LAK on r²SCAN geometries run on amorphous Ga-Zn oxide (Ga:Zn = 1:2), Zn atom (bonded to 4 O at 1.94 to 2.02 Å) (the higher in coupling of 2 such), defect-free, quenched sample 7 (remark: such values missed their lab check; a learned potential made the glass) finished: ⁶⁷Zn NQCC (C_Q) = 26.1 MHz
HSE06 on r²SCAN geometries run on a-InGaO (In:Ga = 1:5), O atom (bonded to 3 Ga; 2.86 Å from the defect) at an O vacancy (charge +2; the missing O was bonded to 3 Ga; nearest metals Ga at 1.8 Å, Ga at 1.9 Å, Ga at 3.3 Å, Ga at 3.5 Å and Ga at 3.6 Å) (remark: such values missed their lab check; a learned potential made the glass; includes a lasting rearrangement of the glass) finished: ¹⁷O quadrupolar coupling constant C_Q = 6.04 MHz
DD-PBE0 on HSE06 geometries run on α-Al2O3 (space group R-3c), La on Al's site next to Y on Al's site, charge -1, spin 1/2, about C1 symmetry, nucleus: La with 9 O at 2.18 to 3.06 Å, part of the defect, 3.37 Å from the atom with the most spin (remark: hardly checked against measurements for such a metal; the isotropic part lacks core polarization) finished: isotropic hyperfine constant a_iso of ¹³⁹La = 105 MHz, ¹³⁹La dipolar hyperfine term A_dip (A∥ = A_iso + 2A_dip) = 7.65 MHz
r²SCAN run on Mo3Si (space group Pm-3n), freestanding 1.16 nm (100) film, 9 atomic layers, both faces Mo/Si-terminated, 300 K, current along the more conductive in-plane <100> axis, by projection on atomic spheres finished: layer-resolved ballistic conductance fraction (layer 1 from the top, mixed Mo–Si plane) = 20.3 %, ballistic conductance projected onto layer 2 from the top (Mo), normalised to the total = 7.0 %, layer-resolved ballistic conductance fraction (layer 3 from the top, mixed Mo–Si plane) = 11.7 %, ballistic conductance projected onto layer 4 from the top (Mo), normalised to the total = 5.1 %, layer-resolved ballistic conductance fraction (layer 5 from the top, mixed Mo–Si plane) = 11.9 %
transition-state theory on RPBE//r²SCAN+rVV10 run on (0001) surface of GaN, hydrogen-terminated away from the reaction site, reaction N2H4(g) + CH3* → N2H3* + CH4(g) (exchange with a surface group; the molecule's H atom bonds to the surface group's C atom, and the rest of the molecule stays on the surface) at a surface Ga atom, H-covered to 0.75 monolayer, next to an H-covered Ga, 1.05 nm² periodic surface cell (remark: not checked against measurements) finished: decadic logarithm of the rate per available site in 1/s, from the gas phase over the barrier, at 1 Torr and 700 °C = -1.1, decadic logarithm of the rate per available site in 1/s, from the gas phase over the barrier, at 1 Torr and 900 °C = -0.8, decadic logarithm of the rate per available site in 1/s, from the gas phase over the barrier, at 1 Torr and 1100 °C = -0.5, log10(k/s⁻¹) from the adsorbed state at 700 °C = 6.2, log10(k/s⁻¹) from the adsorbed state at 900 °C = 7.4, log10(k/s⁻¹) from the adsorbed state at 1100 °C = 8.2
r²SCAN on r²SCAN+rVV10 geometries run on α-cristobalite SiO2(101) slab with single (Q3) silanols at a coverage of 4.9 nm⁻², C atom (bonded to H, 2 C and Ga; one of 3 alike) of intact adsorbed Ga(iPr)3, 0.61 nm⁻² coverage finished: ground-state Bader charge of C = -0.28 e, atoms-in-molecules (AIM) charge on C with the core vacancy present and its charge counted = -1.09 e, ΔN_Bader of the adsorbate (core-hole state minus ground state, overestimates charge transfer) = 0.06, range of initial-state C 1s core-level shifts among like atoms (max − min) = 0.35 eV
r²SCAN run on a-GaZnO (Ga:Zn = 2:1), Ga atom (bonded to 4 O; 3.17 Å from the defect) at an O vacancy with two H 3.4 and 5.8 Å away (charge +2; as one H on metal and a hydroxyl; the missing O was bonded to 2 Ga and 1 Zn; the metals nearest to the vacant site are Ga at 1.7 Å, Ga at 2.0 Å, Zn at 2.2 Å, Ga at 3.3 Å and Zn at 3.4 Å) (remark: such values missed their lab check; a learned potential made the glass; includes a lasting rearrangement of the glass) finished: quadrupole interaction constant C_Q of the ⁷¹Ga nucleus = -11.6 MHz, η (EFG) = 0.89
LAK on r²SCAN geometries run on P-4m2 phase of GaAlAs2 in which beryllium substitutes for 12.5% of the gallium atoms (1.4×10²¹ dopants per cm³), ordered alloy phase, periodic dopants in the neutral charge state, undoped r2SCAN lattice vectors, spin-orbit effects omitted (remark: the same calculation in HSE06 missed its lab check) finished: BM shift (undoped host, RBA, same hole density p) = 0.330 eV, Drude effective mass for an equal density of holes in the rigid bands of the undoped host = 0.526 m₀, unscreened plasma energy of the undoped host in the rigid-band approximation at the same hole concentration = 1.89 eV
r²SCAN run on Ni2Al3 (space group P-3m1), vacancy-assisted silicon migration, Ni-site species + V_Ni pair, chemical-potential range cut off by elemental precipitation or spontaneous vacancies, stability against other compounds not imposed (remark: this method missed its lab check; the whole cell distorts, so it may depend on the cell's size; an upper bound; diffusion in real samples may be far faster) finished: E_a for diffusion, equilibrium c_v, Ni-rich = 4.88 eV, E_a for diffusion, equilibrium c_v, Al-rich = 3.29 eV
r²SCAN+rVV10 on r²SCAN geometries run on dimerized Si(100) (2×1) carrying 6.8 I atoms/nm² on former H sites of an adlayer of one H per dimer atom, recoil ejection of I from the surface, outermost I coordinated to 1 Si of the surface, kicked straight out along the normal, lateral cell area 1.18 nm², 0 K (remark: the same calculation in r2SCAN missed its lab check on differences between elements' cohesive energies) finished: energy required to fully detach neutral I without re-optimisation of any atomic positions = 2.97 eV
transition-state theory with Eckart tunneling on CCSD(T)//ωB97X-D3(BJ) run on protolytic elimination of C2H6 from Al(C2H5)3 + PH3 to form Al(C2H5)2(PH2) in the gas phase (remark: the same calculation in ωB97M-V missed its lab check on rates) finished: log10 of the high-pressure-limit rate constant (cm³ molecule⁻¹ s⁻¹) at 100 °C = -24.7, log10 of the high-pressure-limit rate constant (cm³ molecule⁻¹ s⁻¹) at 200 °C = -22.4, log10 of the high-pressure-limit rate constant (cm³ molecule⁻¹ s⁻¹) at 300 °C = -20.9, log10 of the high-pressure-limit rate constant (cm³ molecule⁻¹ s⁻¹) at 400 °C = -19.7
r²SCAN run on InP (space group F-43m), Ge on In's site at the In core of the 90° Shockley partial, Burgers vector 1/6⟨112⟩, line along ⟨110⟩, glide plane (111), core structure: glide set, with the double-period reconstruction, one defect per 16.7 Å of line finished: nearest-neighbor distance of Ge in bulk, q = +1 = 2.38 Å, Löwdin partial charge of Ge in the bulk for the +1 charge state = 0.35 e
r²SCAN run on amorphous In2O3, O atom (bonded to 3 In; 2.54 Å from the defect) at an O vacancy holding one H (charge -1; as H on metal; the missing O was bonded to 4 In; nearest metals In at 1.9 Å, In at 2.2 Å, In at 2.4 Å, In at 2.4 Å and In at 3.4 Å) (remark: such values missed their lab check; a learned potential made the glass; it may ionize in a larger cell; metals trap two of the electrons, and in HSE06 such forms are almost never as stable as charge +1; includes a lasting rearrangement of the glass) finished: ¹⁷O quadrupolar coupling constant C_Q = 5.23 MHz, η (EFG) = 0.41
RPBE//rev-vdW-DF2 run on elementary step Al(CH3)2Cl* + NiCl2* → Al(CH3)2Cl2* + NiCl* on Al-terminated NiAl(100) (remark: this method puts whole depositions too far uphill) finished: reaction energy relative to isolated adsorbed species, without coadsorbate interactions = 0.11 eV
r²SCAN+rVV10 on rescaled r²SCAN geometries run on WC (space group P-6m2), Br at a vacancy trap on the W sublattice, 6 C and 2 W around the Br atom, energy to form the vacancy counted, Br2 gas as the Br source, removed W placed in a pure W reservoir (remark: not checked against measurements) finished: dissolution energy neglecting zero-point vibrations = 9.37 eV, dissolution energy with r2SCAN zero-point correction = 9.38 eV
PBEsol + non-self-consistent spin-orbit coupling on rescaled r²SCAN geometries run on TaN (space group Fm-3m), free-standing 0.88 nm thick (100) film, 4 atomic layers finished: g(E_F), electronic density of states per atom at the Fermi level = 0.447 states/(eV atom)
GGA-PBEsol run on β-Si3N4(0001) (NH2: 6.0 nm⁻², NH: 6.0 nm⁻²), band of the free N-H stretch of hydrogen-bonded NH2 bonded to Hf and Si (the lower in wavenumber of 2 such; one mode per cell) at the reacting site after the step N-HfCl(NH2)2* + NH3 → N-Hf(NH2)3* + HCl (earlier: HfCl4 binds at N-H and loses Cl as HCl, then NH3 replaces the grafted group's Cl with NH2, releasing HCl (twice)), simulation cell of 1.5 nm² (remark: not checked against measurements; the product may have lower forms; rough, from few k-points) finished: per-cell infrared absorption intensity summed over x and y in the surface plane = 12 km/mol
r²SCAN run on NbSi2 (space group P6222), C40 structure, in tension along [10-10], other stresses relaxed finished: lowest vibrational frequency of a small supercell strained 15% in tension (rigid translations removed, imaginary shown as negative) = 2.71 THz
LAK with a full core hole on r²SCAN geometries run on amorphous indium gallium zinc oxide with an atomic ratio of In:Ga:Zn = 1:2:1, O atom (of a hydroxyl; neighbours Ga at 1.90 Å (which has 4 O), Ga at 1.95 Å (5 O); H at 0.967 Å; 0.97 Å from the defect) at interstitial H (charge +1; as a hydroxyl; nearest metals Ga at 2.4 Å, Ga at 2.5 Å, Zn at 2.9 Å, In at 3.1 Å and Ga at 3.2 Å), broadened by 1 eV, energy scale aligned to the experimental peak of ZnO (remark: not checked against measurements; a learned potential made the glass) finished: O K-edge XAS peak cross-section (1st of 2 peaks) = 1.42 Mb, σ_abs at O K-edge peak 2 of 2 = 0.52 Mb
PBEsol ΔSCF on r²SCAN+rVV10 geometries run on clean (100)-oriented TiN surface, surface Ti atom (bonded to 5 N, and to Cl of the adsorbate; 0.1 Å below the adsorbate-free surface's top heavy atom; one of 3 alike) beside intact adsorbed SiMeCl3, 0.86 nm⁻² coverage (remark: its lab check passed, but had no case like this; at best metastable, as a reacted form is lower) finished: Ti 2p3/2 BE shift from the substrate signal = 0.03 eV
optB86b-vdW on r²SCAN geometries run on HfB2 (space group P6/mmm), dissolved Ta, rich limits set by the pure elements or spontaneous vacancies, ignoring other compounds (remark: not checked against measurements; may not be converged with the cell's size; this route is in doubt) finished: Q_int (equilibrium, Hf-rich, from the most stable site) = 15.00 eV, Q_int (equilibrium, B-rich, from the most stable site) = 18.13 eV
r²SCAN + Kubo-Greenwood on PBEsol geometries run on Ru (space group P63/mmc), S randomly substituted for Ru, c = 3.1/100 per lattice site, no phonons, direction-averaged finished: residual (zero-temperature) resistivity = 27.3 μΩ-cm, residual electrical resistivity normalized by defect concentration = 8.7 μΩ cm per % of sites
HSE06 run on 4H-SiC (space group P63mc), magnesium-vacancy pair (MgSi–VSi), kk configuration on Si sites, total magnetic moment 0 μ_B for q = 0 and 1 μ_B for q = -1, metastable configuration for q = -1 (remark: the same atoms are lower as another defect; the spin is unsure; may be a broken-symmetry spin state; such barriers missed their lab check, and real ones can be far lower) finished: classical barrier to electron trapping by the defect in charge state 0, from configuration-coordinate curves = 2.37 eV, Marcus-theory energy barrier to electron capture, initial charge 0 = 0.81 eV, E_b (Marcus), hole capture, q = -1 = 1.03 eV
r²SCAN run on ZrN (space group Fm-3m), constant hydrostatic P = 8 GPa, tension ∥ [111], other σ_ij relaxed, σ and ε referenced to the state under P alone (remark: past the first instability in r2SCAN) finished: σ_true (tension, ε = 37.5%) = 102.2 GPa, σ_true (tension, ε = 40%) = 104.0 GPa, σ_true (tension, ε = 42.5%) = 105.0 GPa, σ_true (tension, ε = 45%) = 104.4 GPa, σ_true (tension, ε = 47.5%) = 102.1 GPa